First-principles data

Compound	System	Method	Remark	BE(C 1s) relative to E_vac of the surface prior to adsorption (single-line experimental calibration) [eV]
OH-terminated α-cristobalite SiO2(101) bearing 4.9 single Si–OH groups per square nanometer	C atom (in C12H21O5Ti; bonded to 3 C and Ti; C-C 1.38 to 1.52 Å, C-Ti 2.65 Å; one of 2 alike) of the adsorbed product of the step O-Ti(C5Me5)(OMe)2* + O3 → O-Ti(OMe)2(C5Me5O3)* (earlier: Ti(C5Me5)(OMe)3 binds at O-H and loses OMe as MeOH), surface concentration Γ = 0.61 nm⁻²	r²SCAN ΔSCF on r²SCAN+rVV10 geometries	its lab check passed, but had no case like this; the product may have lower forms	289.92
clean (-111) face of HfO2 in the monoclinic phase	C atom (bonded to 2 H and 2 C) of intact adsorbed EtCOOH, surface concentration Γ = 0.76 nm⁻²	r²SCAN ΔSCF on r²SCAN+rVV10 geometries	its lab check passed, but had no case like this; at best metastable, as a reacted form is lower; a bond of the surface opens	290.05